The reaction Sn* + 4 F* + DME(g) → Sn vacancy + SnF4(DME)(g) (DME = 1,2-dimethoxyethane) at a top Sn atom (originally bonded to 5 O and 1 F) on fluorinated rutile SnO₂ (110) facet with 9.3 × 10¹⁴ F atoms/cm² (periodic surface cell, 1.29 nm² in area) was studied in ωB97M-V//r2SCAN+rVV10 (remark: not checked against measurements; sensitive to the slab's thickness), where its overall reaction energy per removed atom equals 4.39 eV.
a shorted capacitor of polar (Pca21) Hf0.5Zr0.5O2 (001) between Ti-ended TiN(111) electrodes (8 cation planes thick, ordered alloy, rock-salt TiN strained to fit the film, abrupt single-domain model, polarization counted from cubic fluorite, with Ti in place of all the outermost cations at its top interface) was studied in RPBE on r2SCAN+rVV10 geometries (remark: not checked against measurements; sensitive to spin; electrons in the film probably pin an interface's barrier), where its average electron barrier of the two contacts, poled up minus poled down equals -0.08 eV.
An O atom (bonded to 1 In and 2 Ga; 3.23 Å from the defect) at an O vacancy (charge +2; the missing O was bonded to 1 In and 2 Ga; nearest metals Ga at 2.4 Å, Ga at 2.6 Å, In at 2.6 Å, In at 3.0 Å and Ga at 3.1 Å) in non-crystalline In-Ga oxide of metal composition In:Ga = 1:5 was studied in r2SCAN (remark: such values missed their lab check; a learned potential made the glass; includes a lasting rearrangement of the glass), where its C_Q(¹⁷O) equals 3.78 MHz and its EFG tensor asymmetry equals 0.34.
A Zn atom (bonded to 4 O at 1.97 to 2.09 Å) in amorphous indium gallium zinc oxide with an atomic ratio of In:Ga:Zn = 1:3:6 (defect-free, melt-quenched sample 7) was studied in HSE06 on r2SCAN geometries (remark: such values missed their lab check; a learned potential made the glass), where its C_Q (e²qQ/h) of ⁶⁷Zn equals 23.9 MHz.